{"compound": "TiF4 on bare alpha-Al2O3(0001)", "system": "associative (non-dissociative) adsorption at 0.73 nm⁻²", "method": "ωB97M-V//r2SCAN+rVV10", "remark": "not checked against measurements; partly dissociated, with a bond stretched by over 18%", "E_slab+ads − E_slab − E_ads,free [eV]": -4.33}
{"compound": "hexafluoroacetylacetone (enol) adsorbed on α-quartz SiO2(0001) with 9.7 geminal silanols per nm²", "system": "associative (non-dissociative) adsorption at 0.70 nm⁻²", "method": "ωB97M-V//r2SCAN+rVV10", "remark": "the same calculation in r2SCAN+rVV10 missed its lab check", "E_slab+ads − E_slab − E_ads,free [eV]": -0.60}
{"compound": "adsorbed OH on bare Co(0001)", "system": "associative (non-dissociative) adsorption at 1.19 nm⁻²", "method": "rev-vdW-DF2", "remark": "the same calculation in r2SCAN+rVV10 missed its lab check", "E_slab+ads − E_slab − E_ads,free [eV]": -3.64}
{"compound": "NH3 adsorbed on Si(111), with one Cl on each top Si atom", "system": "coverage 0.87 per nm², intact", "method": "ωB97M-V//r2SCAN+rVV10", "remark": "not checked against measurements", "E_slab+ads − E_slab − E_ads,free [eV]": -0.13}
{"compound": "AlHMe2 adsorbed on Ru(0001), with a quarter layer of O in hcp hollows (2×2)", "system": "associative (non-dissociative) adsorption at 0.99 nm⁻²", "method": "vdW-DF2", "remark": "not checked against measurements; partly dissociated, with a bond stretched by over 18%; counts from the monomer, though the vapour can be largely dimers; at best metastable, as a reacted form is lower in r2SCAN+rVV10", "E_slab+ads − E_slab − E_ads,free [eV]": -2.01}
{"compound": "CH3I adsorbed on Si-terminated CoSi2(111)", "method": "RPBE//rev-vdW-DF2", "remark": "the same calculation in rev-vdW-DF2 missed its lab check", "chemisorption or physisorption energy (negative if bound) [eV]": 0.22, "formation energy taking CH4(g), HI(g) and H2(g) as reference states [eV]": 0.95}
{"compound": "Ga(NMe2)3 adsorbed on amorphous InGaZnO4 with 6.9 OH per nm²", "system": "coverage 0.86 per nm², intact", "method": "ωB97M-V//r2SCAN+rVV10", "remark": "not checked against measurements; one small patch, and a learned potential made the glass; counts from the monomer, though the vapour can be largely dimers; the surface is metastable, as it has a lower form; a bond of the surface opens", "E_slab+ads − E_slab − E_ads,free [eV]": -2.86}
{"compound": "TiCl4/ZrN(100), clean surface", "system": "associative (non-dissociative) adsorption at 0.73 nm⁻²", "method": "rev-vdW-DF2", "remark": "the same calculation in r2SCAN+rVV10 missed its lab check", "E_slab+ads − E_slab − E_ads,free [eV]": -5.23}
{"compound": "CH3* on Si-terminated t-MoSi2(112)", "method": "rev-vdW-DF2", "remark": "this method missed its lab check", "chemisorption or physisorption energy (negative if bound) [eV]": -2.84, "ΔE_f [CH4(g)/H2(g) reference] [eV]": -0.38}
{"compound": "HNMe2 adsorbed on bare Ta(110)", "system": "coverage 0.81 per nm², intact", "method": "vdW-DF2", "remark": "the same calculation in r2SCAN+rVV10 missed its lab check", "E_slab+ads − E_slab − E_ads,free [eV]": -0.94}
{"compound": "H2S adsorbed on a free monolayer of WSe2", "system": "coverage 0.66 per nm², intact", "method": "rev-vdW-DF2//r2SCAN+rVV10", "remark": "not checked against measurements", "E_slab+ads − E_slab − E_ads,free [eV]": -0.16}
{"compound": "hexafluorobutadiene adsorbed on fluorinated β-Ga2O3(010), with 2.9 terminal F and 8.7 bridging F per nm²", "system": "associative (non-dissociative) adsorption at 0.73 nm⁻²", "method": "HSE06-D3//r2SCAN+rVV10", "remark": "not checked against measurements; the surface is metastable, as it has a lower form", "E_slab+ads − E_slab − E_ads,free [eV]": -0.68}